Computed values

With transition-state theory on rev-vdW-DF2//r2SCAN+rVV10, we obtain for the reaction Ru(tmm)(CO)3 → Ru(tmm)(CO)2* + CO* (Ru(tmm)(CO)3 = tricarbonyl(trimethylenemethane)ruthenium) at a full inhibitor layer of 2,2,6,6-tetramethyl-3,5-heptanedione (enol) (bound by Hthd → C11H19O2* + ½ H2; 1.7 per nm²) on clean TiN(100) (1.78 nm² cell, gas at 10 Pa) (remark: not checked against measurements; from a constrained structure, not a true saddle; the product can fall back, so it assumes a further step that takes 1 s; with estimated vibrations) a common logarithm of the net per-site reaction rate in s⁻¹ at 150 °C, competition from other reactions ignored of -18.8, a common logarithm of the net per-site reaction rate in s⁻¹ at 250 °C, competition from other reactions ignored of -17.9 and a common logarithm of the net per-site reaction rate in s⁻¹ at 350 °C, competition from other reactions ignored of -17.1.
With transition-state theory on rev-vdW-DF2//r2SCAN+rVV10, we obtain for the reaction O-[C3H9Si]* + Ru(EtCp)(NC4H4) → O-Ru(NC4H4)* + [C3H9Si]EtCp (Ru(EtCp)(NC4H4) = (ethylcyclopentadienyl)(pyrrolyl)ruthenium) at a full inhibitor layer of (dimethylamino)trimethylsilane (bound by SiMe3(NMe2) + H* → SiC3H9* + C2H7N; 2.8 per nm²), less one molecule per cell, on amorphous SiO2 surface with an OH density of 4.1 nm⁻² (1.45 nm² cell, gas at 10 Pa) (remark: not checked against measurements; a higher saddle may lie on the way; from a constrained structure, not a true saddle; one patch of a glass that a learned potential made; the slab has a lower form; with estimated vibrations) a common logarithm of the net per-site reaction rate in s⁻¹ at 150 °C, competition from other reactions ignored of -42.0, a common logarithm of the net per-site reaction rate in s⁻¹ at 250 °C, competition from other reactions ignored of -34.4 and a common logarithm of the net per-site reaction rate in s⁻¹ at 350 °C, competition from other reactions ignored of -29.2.
With transition-state theory on rev-vdW-DF2//r2SCAN+rVV10, we obtain for the reaction F* + MoOCl4 → Cl* + MoOFCl3 on amorphous HfO2 with 6.7 F per nm² (1.19 nm² cell, gas at 10 Pa) (remark: this method missed its lab check on sticking probabilities; one patch of a glass that a learned potential made; the slab has a lower form; with estimated vibrations) a common logarithm of the net per-site reaction rate in s⁻¹ at 150 °C, competition from other reactions ignored of 0.1, a common logarithm of the net per-site reaction rate in s⁻¹ at 250 °C, competition from other reactions ignored of 0.4, a common logarithm of the net per-site reaction rate in s⁻¹ at 350 °C, competition from other reactions ignored of 0.2 and a common logarithm of the net per-site reaction rate in s⁻¹ at 450 °C, competition from other reactions ignored of 0.1.
With transition-state theory on optB88-vdW//r2SCAN+rVV10, we obtain for the reaction C2H5S* + H2 → C2H6S + H* at a full inhibitor layer of diethyl sulfide (bound by Et2S → C2H5S* + C2H5*; 2.5 per nm²) on clean (0001) surface of ruthenium (1.57 nm² cell, gas at 10 Pa) (remark: r2SCAN+rVV10 missed its lab check on layers' densities and losses; a bond of the adsorbed molecule is much longer than in the gas; the loss may only thin the layer; the reference surface relaxed to a lower form) a common logarithm of the net per-site reaction rate in s⁻¹ at 150 °C, competition from other reactions ignored of -11.3, a common logarithm of the net per-site reaction rate in s⁻¹ at 250 °C, competition from other reactions ignored of -7.7, a common logarithm of the net per-site reaction rate in s⁻¹ at 350 °C, competition from other reactions ignored of -5.3 and a common logarithm of the net per-site reaction rate in s⁻¹ at 450 °C, competition from other reactions ignored of -3.7.